Calculated properties

DFT-r2SCAN run on Al1 Ba1 Cd1 Ga2 [No. 119] finished: volume = 23.7 A^3/atom
DFT-PBEsol run on Rb2LiTlCl6 [Fm-3m] finished: lowest zone-centre optic mode frequency (negative when imaginary) = -42.48 1/cm, ⟨ε∞⟩ = 3.394, mean long-wavelength refractive index = 1.842, signed birefringence (nε − nω) = 0.000
DFT (LDA) run on Cu1 In1 Zn1 [No. 216], on the lattice of PtZnIn (remark: without LO-TO splitting) finished: highest optical phonon frequency at Γ = 157 1/cm
r2SCAN+rVV10 run on Rh7Ga [Fm-3m] finished: volume = 13.6 A^3/atom
DFT-r2SCAN run on Ge1 Nb1 Ti1 [No. 189] finished: volume = 16.4 A^3/atom
DFT-PBEsol run on Cd1 Hg2 S2 Se1 [No. 36] (remark: doubtful) finished: mean phonon thermal conductivity κph at a temperature of 300 K = 1.080 W/mK, average lattice thermal conductivity of the isotopically pure crystal at room temperature = 1.085 W/mK
DFT (LDA) run on Mg3CdZn2S6 [P3m1] finished: conduction-band effective mass = 0.21 m_0
r2SCAN+D3(BJ)-ATM run on AgCuIn2Te4 [I-42m] finished: formation energy per atom = -0.34 eV per atom
DFT-r2SCAN run on Al3 Ca4 Co1 O10 [No. 5] finished: mean bond length at the Al site for 4-fold coordination = 1.808 angstrom, mean bond length at the Co site for 4-fold coordination = 1.881 angstrom
DFT-HSE06 run on Cu1 Mo1 Ni1 [No. 107] finished: computed band-gap energy = 0.00 eV
r2SCANh run on ordered In0.6Ga0.4As [No. 119] finished: computed band-gap energy = 0.67 eV
DFT-PBEsol run on In1 Pd1 Ti6 [No. 200] finished: formation energy per atom = -0.26 eV per atom